Simulation summary

crystal	case	theory	remark	result
amorphous InGaZnO4 of low density (5.53 g/cm³)	O atom (neighbours Ga at 1.81 Å (which has 4 O), Ga at 1.83 Å (4 O), In at 2.18 Å (6 O)), defect-free, quenched sample 5, 1 eV broadening, energy scale calibrated to ZnO's measured peak	r²SCAN with half a core hole	such values missed their lab check; a learned potential made the glass	onset energy of the oxygen K-edge NEXAFS spectrum at the 0.25 Mb level 532.38 eV; O K-edge XAS centroid (528–548 eV) 539.21 eV; O K-edge NEXAFS peak position (1st of 3) 534.3 eV; energy position of oxygen K-edge XANES peak 2 of 3 537.4 eV; O K-edge absorption peak energy (3rd of 3 peaks) 544.9 eV
amorphous Ga-Zn-O with Ga:Zn = 2:1	O atom (neighbours Ga at 1.81 Å (which has 4 O), Ga at 1.86 Å (4 O), Zn at 1.91 Å (4 O)), pristine structure from quench run 7, 1 eV line broadening, absolute energy scale set by the measured peak of ZnO	LAK with a full core hole on r²SCAN geometries	such values missed their lab check; a learned potential made the glass	onset energy of the oxygen K-edge NEXAFS spectrum at the 0.25 Mb level 533.13 eV; O K-edge XAS centroid (528–548 eV) 538.58 eV; O K-edge NEXAFS peak position (1st of 2) 536.0 eV; energy position of oxygen K-edge XANES peak 2 of 2 539.7 eV